Calculated properties

Formula  Symmetry  Functional  C44 [GPa]  Hill-averaged Poisson ratio  Longitudinal wave velocity of the polycrystalline aggregate [km/s]  Speed of sound (shear waves, polycrystal) [km/s]  Elastic-constant Debye temperature TD [K]
Cd₇S₂Te₅  R3m  DFT-PBEsol  12.42  0.353  3.370  1.606  170.7
PtPd₂In₃  P4/mmm  PET-MAD-S 1.6 (machine-learned potential)  52.06  0.417  3.498  1.322  171.8